Calculated properties

Crystal	Symmetry	Case	Theory	Remark	Result
polar orthorhombic (Pca21) ZrO2 with Ca on 3.12% of the cation sites and compensating vacancies on 1.56% of the O sites	-	(001) film at -3% biaxial strain, one quasi-random Zr31CaO63 cell, single domain, axis 1 the long one and 3 along the polarization as counted from fluorite	r2SCAN	not checked against measurements	piezoelectric constant e31 -0.30 C/m²; piezoelectric constant e32 -2.12 C/m²; piezoelectric constant e15 0.04 C/m²; piezoelectric constant e24 0.86 C/m²
dissociation of adsorbed SiClF₂ into adsorbed SiClF and F on the Co/Si-terminated CoSi(100) surface	-	-	harmonic transition-state theory on RPBE//rev-vdW-DF2	no saddle was found on the path	log10 of the forward rate constant in s⁻¹ (200 °C) 6.3; log10 of the forward rate constant in s⁻¹ (300 °C) 7.6; log10 of the forward rate constant in s⁻¹ (400 °C) 8.5
gaseous Ta(SH)2	-	name: bis(sulfanyl)tantalum	ωB97M-V//ωB97X-D3(BJ)	a ground state's spin is unsure	Ta 5d share of the orbital emptied by vertical ionization 50 %; Ta 6s share of the orbital emptied by vertical ionization 43 %; H 1s share of the orbital emptied by vertical ionization 4 %; root-mean-square radius of the orbital emptied by vertical ionization 1.7 Å
OH adsorbed on the Rh(111) surface precovered with 6.0 × 10^14 O atoms/cm²	-	1.01 nm² surface supercell	rev-vdW-DF2	-	net Bader charge on the adsorbate -0.37 e; work function change on adsorption -0.15 eV; highest harmonic wavenumber of the adsorbate 3552 cm-1
Mo(C6H6)2 adsorbed on α-cristobalite SiO2(101) with 4.9 single silanols per nm²	-	coverage 0.61 per nm², intact	r²SCAN+rVV10	-	shortest nonbonded distance from adsorbate Mo to surface H 2.80 Å; largest change in Mo-C bond length on adsorption 0.039 Å
2H-AlN	-	interstitial hydrogen, charge state +1, free-carrier scattering neglected, defect concentration 1 × 10²⁰ cm⁻³, T = 300 K, RTA	r²SCAN + T-matrix and Boltzmann transport	this method missed its lab check on dopants that give free carriers; the defect's scattering is probably a little low; rough, as an atom is too loosely held to be harmonic	phonon frequency (below which 50% of the heat is carried) 5.6 THz; phonon mean free path (below which 50% of the heat is carried) 120 nm
vacancy of Mo beside O on S's site in free-standing monolayer 2H-MoS2	-	-	rev-vdW-DF2	not checked against measurements	binding energy (positive if they attract) (between neutral defects) 0.28 eV
gaseous ZnEt2(thf)	-	name: diethyl(tetrahydrofuran)zinc	ωB97M-V//ωB97X-D3(BJ)	not checked against measurements	vertical ionization energy 8.07 eV; adiabatic ionization energy 7.18 eV
hexagonal close-packed Ru	-	V_Ru-mediated Nb_Ru diffusion, path: the lowest for long-range travel	PBEsol	a rival form or path lies close; this method missed its lab check	migration volume (positive if pressure raises the barrier) 2.8 Å³; slope of the migration barrier with tensile biaxial strain in the (001) plane -72 meV/%; slope of the migration barrier with tensile strain under uniaxial stress along [100] (minimum over orientations) -67 meV/%; slope of the migration barrier with tensile strain under uniaxial stress along [100] (maximum over orientations) 34 meV/%
InGaZnO₄ in a low-density amorphous state at 5.53 g/cm³	-	In atom (bonded to 5 O; to 6 O without the defect; 2.67 Å from the defect) at an O vacancy (charge +2; the missing O was bonded to 2 In, 1 Ga and 1 Zn; nearest metals Ga at 2.0 Å, Zn at 2.0 Å, In at 2.2 Å, In at 2.7 Å and In at 2.8 Å)	HSE06 on r²SCAN geometries	such values missed their lab check, which had only other elements; a learned potential made the glass	quadrupole coupling C_Q of ¹¹⁵In 149 MHz
rocksalt-structured Al₀.₇₅Sc₀.₂₅N with 2.08% of its cation sites taken by Ca and 2.08% by Zr	-	unstressed, disorder represented by a single Al₃₄Sc₁₂ZrCaN₄₈ quasirandom cell	LDA	not checked against measurements	lattice constant a 4.170 Å
Cl atom loss from gas-phase SiClBrI⁻ to give SiBrI⁻	-	-	ωB97M-V//ωB97X-D3(BJ)	not checked against measurements	dissociation energy at 0 K 4.50 eV
Si	No. 227	cleavage fracture on a (111) plane decorated with N_Si substitutional defects, 1.95 N atoms/nm² (1 per 4 primitive surface cells), charge-neutral supercell, cleaved between atomic layers 2.36 Å apart	PBEsol on rescaled r²SCAN geometries	not checked against measurements; may be of another magnetic state; may depend on the slab's thickness; less certain, as the guest may lift the face's reconstruction	change in the relaxed work of separation per N atom (its segregation energy from the crystal to the new surface, negative if it embrittles) -1.28 eV; relative change in the relaxed work of separation (from the pure crystal's) -14.1 %; relaxed work of separation (both faces together) 2.44 J/m²
W	No. 229	interstitial iodine, lowest-energy site, I coordinated by 9 W, host W pushed off lattice sites, relative to I2 gas	RPBE on rescaled r²SCAN geometries	not checked against measurements; the small cell strains the interstitial, raising its energy	solution energy (without zero-point energy) 14.11 eV; solution energy (with zero-point energy from r2SCAN) 14.15 eV
the gas-phase reaction SiBr(OMe)3 → Si(OMe)3 + Br	-	-	a collision-limit estimate on ωB97M-V//PBE0-D3(BJ)	not checked against measurements	log10 of an upper bound on the high-pressure rate constant in s⁻¹ (200 °C) -30.1; log10 of an upper bound on the high-pressure rate constant in s⁻¹ (300 °C) -21.9; log10 of an upper bound on the high-pressure rate constant in s⁻¹ (400 °C) -16.1
gaseous MoMe(CO)	-	name: carbonyl(methyl)molybdenum	B2GP-PLYP-D3(BJ)//ωB97X-D3(BJ)	the doublet is spin-contaminated, so the true gap may differ much	electronic energy of the doublet relative to the sextet 0.40 eV